Calculated properties

crystal	symmetry	theory	remark	result
La8Ge5Se	I-4	r²SCAN	-	theoretical band gap 0.00 eV
SrCuSi3 (strontium copper silicide)	I4mm	r²SCAN	-	imaginary part of the interband dielectric function at 3 eV 18; imaginary part of the interband dielectric function at 5 eV 8.0
CdSn2O2BrCl	Cm	r2SCAN+rVV10	-	Sn–O nearest-neighbor distance 2.15 Å; Cd–O nearest-neighbor distance 2.26 Å; Cd–Cl nearest-neighbor distance 2.62 Å; Cd–Br nearest-neighbor distance 2.76 Å
TlPdScCl6 (thallium palladium scandium chloride)	P312	r2SCAN+rVV10	-	in-plane (ab) hole effective mass 3.9 m_0; hole effective mass along c 3.1 m_0
Ba8Sn2Bi	C2/m	r²SCAN	-	total magnetic moment per atom 0.00 Bohr magnetons per atom
KGdP4O12	C2/c	r²SCAN	-	bulk modulus divided by modulus of rigidity 1.18; longitudinal elastic wave velocity (v_l) 4.61 km/s; transverse wave speed c_T 2.90 km/s; v_m 3.20 km/s; T_Debye 402 K; minimum lattice thermal conductivity 1.0 W/mK
Ca-Mg-Pd compound CaMg2Pd9	P4/mmm	r²SCAN	-	DOS at the Fermi level 0.86 per eV per atom
Sc4Ir3Al	P4/mmm	r²SCAN	-	number of electrons in occupied 3d states per Sc atom 1.9; mean energy of the filled scandium 3d states measured from the Fermi level -2.70 eV; number of electrons in occupied 5d states per Ir atom 8.0; mean energy of the filled iridium 5d states measured from the Fermi level -3.10 eV; number of electrons in occupied 3p states per Al atom 2.6; mean energy of the filled aluminum 3p states measured from the Fermi level -2.70 eV
Sr-Au-Ga-Sn compound SrAu2Ga2Sn	P-3m1	r²SCAN	metallic, and in good metals electrons carry most of the heat	bulk modulus divided by modulus of rigidity 3.62; longitudinal elastic wave velocity (v_l) 3.02 km/s; transverse wave speed c_T 1.36 km/s; v_m 1.53 km/s; T_Debye 161 K; minimum lattice thermal conductivity 0.40 W/mK
Zr-Ir-Pd-Zn compound ZrIrPdZn	F-43m	r²SCAN	-	absorption cross section per unit volume of a small sphere in water from 400 to 700 nm 16 μm²/μm³; absorption cross section per unit volume of a small sphere in water from 700 to 1350 nm 6.5 μm²/μm³
Sr3Rh2O9 (strontium rhodium oxide)	R-3c	r²SCAN	-	largest sphere-integrated spin magnetic moment 1.01 μB; min E(other magnetic orders) − min E(altermagnetic orders) -63 meV per magnetic atom
ZrTi2Te (zirconium titanium telluride)	Cmcm	r²SCAN	-	optical dielectric constant (real part, 633 nm) 2.4; optical dielectric constant (imaginary part, 633 nm) 20
CaLaPd5Si2 (calcium lanthanum palladium silicide)	P4/mmm	r²SCAN	-	absorption cross section per unit volume of a small sphere in water from 400 to 700 nm 19 μm²/μm³; absorption cross section per unit volume of a small sphere in water from 700 to 1350 nm 5.6 μm²/μm³
Sc-Hf-Zr compound Sc2Hf6Zr	C2/m	r²SCAN	-	ω_p 2.90 eV; RMS Fermi velocity 3.04 ×10⁵ m/s; figure of merit ρ_0λ 18.8 ×10⁻¹⁶ Ω m²; minimum plasma energy ħω_p 2.56 eV; maximum Drude plasma frequency 3.41 eV; electrical resistivity times electron mean free path (ρ·λ) for transport along the best axis 14.1 ×10⁻¹⁶ Ω m²
La4YS5	I4/m	r²SCAN	-	number of electrons in occupied 5d states per La atom 2.1; number of electrons in occupied 4f states per La atom 0.2; mean energy of the filled lanthanum 4f states measured from the Fermi level -2.45 eV; number of electrons in occupied 4d states per Y atom 1.9; number of electrons in occupied 3p states per S atom 4.5; mean energy of the filled sulfur 3p states measured from the Fermi level -4.81 eV
BaZr(AsO4)2	C2/m	r²SCAN	-	band gap pressure coefficient 14.6 meV/GPa; theoretical slope of E_g versus the natural logarithm of volume -0.62 eV; theoretical dE_g^dir/d ln V -0.78 eV; B 42.2 GPa
La-Y-Al compound LaY6Al2	C2/m	r²SCAN	-	stiffness coefficient c11 73.9 GPa; stiffness coefficient c12 29.0 GPa; stiffness coefficient c13 24.0 GPa; stiffness coefficient c22 81.8 GPa; stiffness coefficient c23 36.7 GPa; stiffness coefficient c33 73.8 GPa
La3Se2S	I4/mmm	r2SCAN+rVV10	-	resistivity–mean free path product along the worst axis 16.4 ×10⁻¹⁶ Ω m²
RhAu2In2Bi2	C2/m	r²SCAN	-	imaginary part of the interband dielectric function at 0.5 eV 72; imaginary part of the interband dielectric function at 0.75 eV 62; imaginary part of the interband dielectric function at 1 eV 45; imaginary part of the interband dielectric function at 1.25 eV 39; imaginary part of the interband dielectric function at 1.5 eV 33; imaginary part of the interband dielectric function at 2 eV 25
Sc-Pt-Al compound Sc2Pt5Al	Pbam	r²SCAN	-	V/N 15.8 Å3/atom
Zr2Co3Ge4 (zirconium cobalt germanide)	Cmce	r²SCAN	-	number of electrons in occupied 4d states per Zr atom 3.2; mean energy of the filled zirconium 4d states measured from the Fermi level -2.67 eV; number of electrons in occupied 3d states per Co atom 8.0; mean energy of the filled cobalt 3d states measured from the Fermi level -1.90 eV; number of electrons in occupied 4s states per Ge atom 1.4; mean energy of the filled germanium 4s states measured from the Fermi level -9.39 eV
Mo-Be compound MoBe12	I4/mmm	r²SCAN	-	smallest beryllium–beryllium separation d_min 2.10 Å; Mo–Be nearest-neighbor distance 2.53 Å
Ba2Au3ZnGe4 (barium gold zinc germanide)	P-4m2	r²SCAN	-	reflectance (λ = 450 nm) 48 %; reflectance (λ = 550 nm) 46 %; reflectance (λ = 633 nm) 49 %; reflectance (λ = 650 nm) 51 %
W-Mn compound W8Mn	I4/mmm	r²SCAN	-	absolute value of the spin moment μ_S at the Mn site (SOC included) 2.95 μB; spin contribution to the total magnetic moment with SOC 2.32 μB per formula unit